Q: What does r²SCAN give for RbScGeBr2Cl4 (space group C2)?
A: The ΔE_f is -1.8 eV atom⁻¹.

Q: What does HSE give for TiNi6In (space group P4/mmm) (remark: doubtful: it includes the strain energy of another functional's geometry)?
A: The ΔE_f is -0.2 eV atom⁻¹.